According to r2SCAN+rVV10, full-Heusler Fe2TiGe [Fm-3m] (temperature: 300) has a lattice thermal conductivity κL in the c direction at 300 K from the phonon BTE with the r2SCAN functional of 46.36 W/m·K and a κL enhancement of the isotopically pure crystal over natural abundance at 300 K in r2SCAN with van der Waals interactions of 28.1 %. According to r²SCAN, scheelite-type lead(II) tungstate [I41/a, No. 88] (temperature: 300) has a lattice thermal conductivity κL in the c direction at 300 K from the phonon BTE with the r2SCAN functional of 1.37 W/m·K.